{"formula": "the gas-phase dissociation Ti(NEtMe)⁺ (rearranged) → Ti + NEtMe⁺ (rearranged)", "xc": "ωB97M-V//ωB97X-D3(BJ)", "remark": "not checked against measurements; a ground state's spin is unsure", "0 K dissociation energy [eV]": 2.29}
{"formula": "Ruddlesden-Popper Sr3Ti2O7", "case": "(001) film at +1% biaxial strain, space group I4/mmm, the ideal Ruddlesden-Popper cell's axes a ≤ b", "xc": "r2SCAN+rVV10", "remark": "not checked against measurements", "a [Å]": 3.929, "length of lattice vector b [Å]": 3.929, "unit cell parameter c [Å]": 20.162, "V_cell/Z [Å³]": 155.66, "mean bridging-anion bond angle between neighbouring octahedra [degrees]": 178.5}
{"formula": "bare TiN(100)", "case": "O atom (bonded to O, and to Ti of the surface; one of 2 alike) of intact adsorbed O3, coverage 0.86 per nm²", "xc": "PBEsol ΔSCF on r2SCAN+rVV10 geometries", "remark": "its lab check passed, but had no case like this; at best metastable, as a reacted form is lower", "O 1s core-level binding energy relative to E_F (calibrated against one experimental peak) [eV]": 531.01}
{"formula": "gaseous Fe(O2CH)2", "case": "name: bis(formato)iron", "xc": "ωB97M-V//ωB97X-D3(BJ)", "ground state multiplicity M": 5}